DFT results

At the r2SCAN ΔSCF on r2SCAN+rVV10 geometries level, a surface O atom (bonded to Si, and to Hf of the adsorbate; 0.3 Å below the adsorbate-free surface's top heavy atom) beside the adsorbed product of the step O-HfCl3* + tBuOH → O-HfCl2(OtBu)* + HCl (earlier: HfCl4 binds at O-H and loses Cl as HCl) on α-cristobalite SiO2(101) with 4.9 single silanols per nm² (coverage 0.61 per nm²) (remark: its lab check passed, but had no case like this; the product may have lower forms) shows a binding energy Eb of the oxygen 1s level with respect to the vacuum level of the surface without adsorbates (calibrated to one measured line) of 537.12 eV, a ΔBE(O 1s) vs. the substrate peak of -0.86 eV, an initial-state O 1s chemical shift referenced to the substrate signal of -0.21 eV and an O 1s final-state shift vs. the substrate line of -0.65 eV.
At the HSE06 ΔSCF on r2SCAN+rVV10 geometries level, an O atom (bonded to H and C, and to Hf of the surface; donating an H bond to O) of intact adsorbed BuOH on a-HfO2 (6.7 OH/nm²) (adsorbate coverage of 0.84 per nm²) (remark: its lab check passed, but had no case like this; one small patch, and a learned potential made the glass) shows a binding energy Eb of the oxygen 1s level with respect to the vacuum level of the surface without adsorbates (calibrated to one measured line) of 537.51 eV and a ΔBE(O 1s) vs. the substrate peak of 3.16 eV.